Formula, Symmetry, Case, Functional, Remark, Result
V2W2CN3, "Pmm2, No. 25", -, MACE-MPA-0 (machine-learned potential), -, shear modulus (Hill average) 160.5 GPa; Young's modulus (Hill average) 425.2 GPa
Zr2TiVC4, Pmmm, "+3% uniaxial strain along [100], other dimensions held", PBE, -, calculated band gap 0.00 eV
BiSb3Se3Te3, -, sheet, r2SCAN, doubtful, ionization potential 5.67 eV
Zn3Pt3Si2, "Pmmm, No. 47", at p = 8 GPa, WC, -, density of states within about 0.2 eV of the Fermi level 0.274 states/eV per atom